Computed values

Hf2NiAl3 in R-3m was studied in linear response in LDA, where its maximum Stoner factor equals 0.63.

PrSi in Pnma was studied in linear response in LDA, where its maximum Stoner factor equals 0.44.

Within linear response in LDA, B2 cobalt aluminide in Pm-3m, cubic is found to have a maximum Stoner factor of 0.68.

Hf1 N5 Zr4 in I4/m, tetragonal was studied in linear response in LDA, where its maximum Stoner factor equals 0.32.

diyttrium carbide electride in R-3m, rhombohedral was studied in linear response in LDA, where its maximum Stoner factor equals 0.96.